First-principles data

DFT (r2SCAN) gives a sheet of WReS4 (Cm) (2 layers) a workfunction of 4.4 eV.
DFT (PBEsol) gives the (100) surface of BaZnBiSb (I4/mmm) (9.1 Å film) an electronic DOS in a window of about ±0.2 eV centered on the Fermi energy of 0.240 states/eV per atom.
DFT (PBEsol) predicts that the (110) surface of TiVO4 (I41md) (11.4 Å film) has a surface formation energy of 0.7 J/m2.
SOGGA predicts that La3Te4 (I-43d) has an electronic DOS in a window of about ±0.4 eV centered on the Fermi energy of 0.780 states/eV per atom.
hybrid DFT (HSE06) predicts that the neutral V_Ge defect in Lu2Ge2O7 (C2/m) (33-site supercell, all Δμ = 0 relative to the elemental phases) (remark: doubtful: it includes the strain energy of another functional's geometry) has an energy of formation of 12.3 eV.
hybrid DFT (HSE06) gives a (10-10) film of Ca3MnGa3Ge2 (about 12 Å thick (on the ordered crystal's own axes)) a net spin moment of 0.5 Bohr magnetons per atom.
HISS gives the (010) surface of InBiTe (Pnma) (8.9 Å film) a theoretical energy band gap of 0.5 eV.
hybrid DFT (HSE06) gives NbHf4C2N3 (I4mm) (remark: doubtful: it includes the strain energy of another functional's geometry) a heat of formation of -1.4 eV atom⁻¹.